compound & space group & case & functional & remark & result \\
\hline
interstitial Ge in amorphous Ta$_2$O$_5$ & - & q = +1 e, Fermi level in mid-gap, arithmetic mean over the global-minimum sites of the cells & DD-PBE0 on r²SCAN geometries & not checked against measurements; a learned potential made the glass; charge or spin leaves the guest in some cells & E$_{sol}$ vs. isolated Ge atom -2.98 eV \\
interstitial V in amorphous TaB$_2$ & - & relaxation started from the biggest holes in the network, averaged over sites & RPBE on r²SCAN geometries & not checked against measurements; a learned potential made the glass & dissolution energy relative to bulk V -0.69 eV \\
ZrB2 & P6/mmm & Rh on Zr's site & optB86b-vdW on r²SCAN geometries & not checked against measurements; may not be converged with the cell's size & heat of solution of rhodium (references: bulk Rh and bulk Zr) 4.71 eV \\
interstitial Co in amorphous HfAl$_2$O$_5$ & - & defect charge 0, energetically preferred site of each cell, arithmetic mean over cells & r2SCAN & not checked against measurements; a learned potential made the glass; the glass settled further in some cells & dissolution energy relative to bulk Co 2.33 eV; E$_{sol}$ vs. isolated Co atom -2.29 eV \\
niobium trialuminide (NbAl$_3$) & I4/mmm & ruthenium substitutional on niobium (RuNb) & r2SCAN & not checked against measurements & heat of solution of ruthenium (references: bulk Ru and bulk Nb) 0.67 eV \\
one extra W atom in amorphous SiC:H containing 42% H & - & q = +1 e, Fermi level in mid-gap, arithmetic mean over the global-minimum sites of the cells & r2SCAN & not checked against measurements; the glass is a bond-switching model; an electronic state is unsure & dissolution energy relative to bulk W 4.12 eV; E$_{sol}$ vs. isolated W atom -3.80 eV \\
N3 Nb4 & I4/mmm & nickel substitutional on nitrogen (NiN), most favorable crystallographically distinct site & r2SCAN & not checked against measurements & solution energy of Ni relative to bulk Ni and N$_2$ 5.01 eV \\
NbC & Fm-3m & interstitial Li & PBEsol on r²SCAN geometries & not checked against measurements; the ideal crystal is unstable in this method & dissolution energy of Li, referenced to bulk Li 3.89 eV \\
rhodium silicide (RhSi) & Pnma & sodium substitutional on rhodium (NaRh), Δμ$_i$ ≤ 0 and vacancy E$_f$ ≥ 0 as the only bounds on the rich limits, no limits from other compounds & PBEsol on r²SCAN geometries & not checked against measurements & Na impurity formation energy in the Rh-rich limit, referenced to bulk Na 3.78 eV; Na impurity formation energy in the Si-rich limit, referenced to bulk Na 2.01 eV \\
WC & P-6m2 & interstitial F, most stable site, F next to 3 W and 6 C, F taken from HF with release of H2 & r2SCAN & not checked against measurements & E$_{sol}$ (no ZPE) 5.12 eV; ZPE-corrected solution energy 5.13 eV \\
hafnium diboride (HfB$_2$) & P6/mmm & magnesium substitutional on hafnium (MgHf), Δμ$_i$ ≤ 0 and vacancy E$_f$ ≥ 0 as the only bounds on the rich limits, no limits from other compounds & PBEsol on r²SCAN geometries & not checked against measurements; may not be converged with the cell's size & Mg impurity formation energy in the Hf-rich limit, referenced to bulk Mg 2.80 eV; Mg impurity formation energy in the B-rich limit, referenced to bulk Mg -0.44 eV \\
ditungsten carbide (W$_2$C) & P-31m & lithium substitutional on tungsten (LiW) & r2SCAN & not checked against measurements & heat of solution of lithium (references: bulk Li and bulk W) -0.26 eV \\
Ta2N & P-31m & Ir on N's site, the lowest of the inequivalent sites, rich limits set by the pure elements or spontaneous vacancies, ignoring other compounds & optB86b-vdW on r²SCAN geometries & not checked against measurements & Ir impurity formation energy in the Ta-rich limit, referenced to bulk Ir 4.14 eV; Ir impurity formation energy in the N-rich limit, referenced to bulk Ir 7.24 eV \\
an extra Sn atom in amorphous ZrO2 & - & charge 0, mean over cells' lowest sites & r²SCAN+rVV10 on r²SCAN geometries & not checked against measurements; a learned potential made the glass & dissolution energy relative to bulk Sn 2.34 eV; E$_{sol}$ vs. isolated Sn atom -1.05 eV \\
Nb2N & P-31m & interstitial Na & optB86b-vdW on r²SCAN geometries & not checked against measurements & dissolution energy of Na, referenced to bulk Na 7.50 eV \\
Al1 Ir1 & Pm-3m & V_Al–He complex, He with 8 Ir and 6 Al neighbors, including vacancy formation, chemical potentials from gaseous He and pure Al & r2SCAN & not checked against measurements; the real crystal is probably full of vacancies, unlike this ideal one & E$_{sol}$ (no ZPE) 3.06 eV; ZPE-corrected solution energy 3.16 eV \\
copper dialuminide (CuAl$_2$) & I4/mcm & calcium substitutional on aluminum (CaAl) & PBEsol on r²SCAN geometries & not checked against measurements & heat of solution of calcium (references: bulk Ca and bulk Al) 0.24 eV \\
Ru & P63/mmc & Be on Ru's site & RPBE on r²SCAN geometries & not checked against measurements & dissolution energy of Be, referenced to bulk Be 0.42 eV \\
V2AlC & P63/mmc & Au on Al's site & PBEsol on r²SCAN geometries & not checked against measurements & heat of solution of gold (references: bulk Au and bulk Al) 0.34 eV \\
interstitial In in amorphous Ni$_{50}$Zr$_{50}$ & - & relaxation started from the biggest holes in the network, averaged over sites & PBEsol on r²SCAN geometries & not checked against measurements; a learned potential made the glass & dissolution energy relative to bulk In 0.00 eV; E$_{sol}$ at the saddle point of the easiest hop, referenced to bulk In 1.21 eV \\
Ni3Si & Pm-3m & W on Ni's site, rich limits set by the pure elements or spontaneous vacancies, ignoring other compounds & PBEsol on r²SCAN geometries & not checked against measurements & W impurity formation energy in the Ni-rich limit, referenced to bulk W 1.87 eV; W impurity formation energy in the Si-rich limit, referenced to bulk W 1.17 eV \\
HfC & Fm-3m & Zr on Hf's site & RPBE on r²SCAN geometries & not checked against measurements & heat of solution of zirconium (references: bulk Zr and bulk Hf) 0.12 eV \\
Al1 C1 Ti2 & P6$_3$/mmc & V_C–P complex, P coordination: 6 Ti, incl. E$_f$(V_C) vs. elemental C, P source: P2 gas & r²SCAN+rVV10 on rescaled r²SCAN geometries & not checked against measurements & E$_{sol}$ (no ZPE) 0.03 eV; energy of solution corrected for zero-point vibrations using r2SCAN frequencies 0.09 eV \\
tungsten disilicide (WSi$_2$) & I4/mmm & hydrogen interstitial (H$_{i}$), most stable position, H coordination: 2 Si + 2 W, H source: H$_2$(g) & r²SCAN+rVV10 on rescaled r²SCAN geometries & not checked against measurements & E$_{sol}$ (no ZPE) 1.43 eV; energy of solution corrected for zero-point vibrations using r2SCAN frequencies 1.51 eV \\
tantalum disilicide (TaSi$_2$) & P6$_2$22 & osmium substitutional on silicon (OsSi), Δμ$_i$ ≤ 0 and vacancy E$_f$ ≥ 0 as the only bounds on the rich limits, no limits from other compounds & optB86b-vdW on r²SCAN geometries & not checked against measurements & Os impurity formation energy in the Ta-rich limit, referenced to bulk Os 1.21 eV; Os impurity formation energy in the Si-rich limit, referenced to bulk Os 1.89 eV \\
AuAl2 & Fm-3m & Y on Au's site & optB86b-vdW on r²SCAN geometries & not checked against measurements & heat of solution of yttrium (references: bulk Y and bulk Au) 3.01 eV \\
interstitial Ag atom in organosilicate glass (SiCOH) with CH3:Si = 1:1 & - & q = -1 e, Fermi level in mid-gap, arithmetic mean over the global-minimum sites of the cells & PBEsol on r²SCAN geometries & not checked against measurements; the glass is a bond-switching model & dissolution energy relative to bulk Ag 3.75 eV; E$_{sol}$ vs. isolated Ag atom 0.66 eV \\
Ni2Al3 & P-3m1 & Mg on Al's site, the lowest of the inequivalent sites & RPBE on r²SCAN geometries & not checked against measurements & heat of solution of magnesium (references: bulk Mg and bulk Al) 1.00 eV \\
N2 Ta1 Ti1 & I4$_1$/amd & rhenium interstitial (Re$_{i}$), ordered alloy & RPBE on r²SCAN geometries & not checked against measurements & dissolution energy of Re, referenced to bulk Re 8.64 eV \\
ditungsten nitride (W$_2$N) & I4$_1$/amd & scandium substitutional on tungsten (ScW) & r2SCAN & not checked against measurements; the host's order may not be its lowest; the ideal crystal is unstable in this method & heat of solution of scandium (references: bulk Sc and bulk W) -2.74 eV \\
an extra Ca atom in borosilicate glass with four B to 15 Si & - & charge +1, Fermi level at mid-gap, mean over cells' lowest sites & r²SCAN+rVV10 on r²SCAN geometries & not checked against measurements; the glass is a bond-switching model; charge or spin leaves the guest in some cells & dissolution energy relative to bulk Ca -0.85 eV; E$_{sol}$ vs. isolated Ca atom -3.09 eV \\
interstitial Rh in amorphous GeSe$_2$ & - & defect charge 0, energetically preferred site of each cell, arithmetic mean over cells & PBEsol on r²SCAN geometries & not checked against measurements; a learned potential made the glass; the guest binds to a flaw of the glass in some cells; an electronic state is unsure & dissolution energy relative to bulk Rh -0.83 eV; E$_{sol}$ vs. isolated Rh atom -7.50 eV \\